a mean-field microkinetic model on r2SCAN+rVV10//rev-vdW-DF2 (worse than guessing on published processes) predicts that Rh thermal ALD on the Rh(111) surface with Rh(acac)3 as the precursor and H2O2 as the co-reactant (doses: 10 Pa for 2 s then 100 Pa for 10 s, with 5 s purges, acac: acetylacetonate) (remark: this model missed its lab check; the model has no sink for the precursor's carbon, so any that stays limits growth; the slab's lower magnetic state isn't used) has a minimum ALD-window substrate temperature (50–400 °C scanned) of 250 °C.
a mean-field microkinetic model on r2SCAN+rVV10//rev-vdW-DF2 (worse than guessing on published processes) predicts that the thermal ALD cycle RuCl4 / purge / H2 / purge for Ru on Ru(0001) (doses: 10 Pa for 2 s then 100 Pa for 10 s, with 5 s purges) (remark: this model missed its lab check; the precursor may be bound too weakly, as this method favours another spin) has a minimum ALD-window substrate temperature (50–400 °C scanned) of 200 °C and an ALD window upper limit (scan range 50–400 °C) of 300 °C.
a mean-field microkinetic model on optB88-vdW//rev-vdW-DF2 (worse than guessing on published processes) predicts that thermal ALD of MoSi2 on Si-terminated tetragonal MoSi2(112) from MoF5, then Si2H6 (doses: 10 Pa for 2 s then 100 Pa for 10 s, with 5 s purges) (remark: this model missed its lab check; growth from the precursor alone may be false; saturation is unsure, as dense layers rebuild the surface; a dose's limit may be the assumed depth at some temperatures; near this end, growth that counts as self-limited may still rise with the dose) has a minimum ALD-window substrate temperature (50–400 °C scanned) of 325 °C and an ALD window upper limit (scan range 50–400 °C) of 400 °C.
a mean-field microkinetic model on RPBE//rev-vdW-DF2 (worse than guessing on published processes) predicts that Mo thermal ALD on Mo(110) (precursor: Mo(allyl)Cp(CO)2, reactant: N2O) (doses: 10 Pa for 2 s then 100 Pa for 10 s, with 5 s purges) (remark: this model missed its lab check; the precursor already loosens a ligand as it lands; the model has no sink for the precursor's carbon, so any that stays limits growth; saturation is unsure, as dense layers rebuild the surface) has a minimum ALD-window substrate temperature (50–400 °C scanned) of 325 °C.
a mean-field microkinetic model on rev-vdW-DF2 (worse than guessing on published processes) gives Ir-on-Ir(111) thermal ALD with a CpIr(CH2=CHCH=CH2) half-cycle followed by the N2O half-cycle (doses: 10 Pa for 2 s then 100 Pa for 10 s, with 5 s purges) (remark: this model missed its lab check; the model has no sink for the precursor's carbon, so any that stays limits growth; rests on which adsorbates are assumed to crowd each other; the precursor may go on decomposing, so the real window may end far lower; the film may be impure) a minimum ALD-window substrate temperature (50–400 °C scanned) of 300 °C.
a mean-field microkinetic model on rev-vdW-DF2 (worse than guessing on published processes) gives thermal ALD of Ni2Si on Ni-terminated δ-Ni2Si(100) (axes b < a < c) from Ni(CH2CHCH2)Cp, then SiHCl3, then H2 (doses: 10 Pa for 2 s then 100 Pa for 10 s then 100 Pa for 10 s, with 5 s purges) (remark: this model missed its lab check; growth from the precursor alone may be false; the precursor already loosens a ligand as it lands; the model has no sink for the precursor's carbon, so any that stays limits growth; some by-products' volatility is assumed; the precursor may go on decomposing, so the real window may end far lower; the film may be impure; a dose's limit may be the assumed depth at some temperatures) a minimum ALD-window substrate temperature (50–400 °C scanned) of 100 °C.